GGA-PBE predicts that NiAl7 [P-6m2] (+2.25% biaxial strain in the (0001) plane) has an electronic density of states near the Fermi level (within about 0.2 eV) of 0.383 states/eV per atom.
r²SCAN predicts that L12 Pt$_{3}$Sn has an electronic density of states near the Fermi level (within about 0.2 eV) of 0.277 states/eV per atom and a ⟨v$_{F}$⟩ of 3.225 10⁵ m/s.
GGA-PBEsol gives AuCu$_{3}$ [R-3m] an electronic density of states near the Fermi level (within about 0.2 eV) of 0.305 states/eV per atom and a ⟨v$_{F}$⟩ of 10.52 10⁵ m/s.
optB88-vdW gives TaWAs2 [Pmm2] (-3.6% biaxial strain in the (100) plane) an electronic density of states near the Fermi level (within about 0.2 eV) of 0.406 states/eV per atom, a ⟨v$_{F}$⟩ of 4.034 10⁵ m/s, a strain energy of 49.28 meV atom⁻¹ and a mean biaxial stress (tension positive) of -12.60 GPa.
GGA-PBE predicts that dhcp iron (remark: doubtful) has an electronic density of states near the Fermi level (within about 0.2 eV) of 1.603 states/eV per atom and a ⟨v$_{F}$⟩ of 2.877 10⁵ m/s.
GGA-PBE gives Hf$_{2}$CN [P4/mmm] an electronic density of states near the Fermi level (within about 0.2 eV) of 0.222 states/eV per atom and a ⟨v$_{F}$⟩ of 8.925 10⁵ m/s.
GGA-PBEsol gives PtAu$_{2}$CoSi$_{4}$ [Pm] an electronic density of states near the Fermi level (within about 0.2 eV) of 0.365 states/eV per atom.
GGA-PBEsol predicts that a nanosheet of MnCrS$_{2}$Br$_{2}$ (in the CoCrS$_{2}$Br$_{2}$ lattice) has an electronic density of states near the Fermi level (within about 0.2 eV) of 0.574 states/eV per atom, a spin polarisation near the Fermi level of -32.02 % and a largest local magnetic moment (spin contribution) of 2.760 μB.
GGA-PBEsol predicts that CuSe [P42/mmc] has an electronic density of states near the Fermi level (within about 0.2 eV) of 0.335 states/eV per atom and a ⟨v$_{F}$⟩ of 7.717 10⁵ m/s.
r²SCAN predicts that PtGe [F-43m] (on the lattice of SnGe) has an electronic density of states near the Fermi level (within about 0.2 eV) of 0.557 states/eV per atom and a ⟨v$_{F}$⟩ of 7.172 10⁵ m/s.
r²SCAN predicts that ThAu [Cmcm] (+1.5% biaxial strain in the (001) plane, other dimensions held) has an electronic density of states near the Fermi level (within about 0.2 eV) of 1.074 states/eV per atom, a ⟨v$_{F}$⟩ of 3.294 10⁵ m/s, a strain energy of 7.507 meV atom⁻¹ and a mean biaxial stress (tension positive) of 2.961 GPa.
r²SCAN gives CrMnTe$_{2}$ [P4/mmm] an electronic density of states near the Fermi level (within about 0.2 eV) of 0.280 states/eV per atom, a ⟨v$_{F}$⟩ of 6.495 10⁵ m/s, a spin polarisation near the Fermi level of 92.16 % and a largest local magnetic moment (spin contribution) of 4.460 μB.
revPBE predicts that TaNbS$_{5}$ [I4mm] has an electronic density of states near the Fermi level (within about 0.2 eV) of 0.455 states/eV per atom.
SCAN gives ordered Nb$_{0.5}$Ta$_{0.5}$N [P-6m2] (in the HfTaN$_{2}$ lattice) an electronic density of states near the Fermi level (within about 0.2 eV) of 0.182 states/eV per atom and a ⟨v$_{F}$⟩ of 4.927 10⁵ m/s.
AM05 gives NaNiO2 [P21/c] (+1% biaxial strain in the (001) plane) (remark: doubtful) an electronic density of states near the Fermi level (within about 0.2 eV) of 0.258 states/eV per atom and a spin polarisation near the Fermi level of 89.73 %.
GGA-PBEsol gives PdNi3In2 [P-6m2] an electronic density of states near the Fermi level (within about 0.2 eV) of 0.865 states/eV per atom.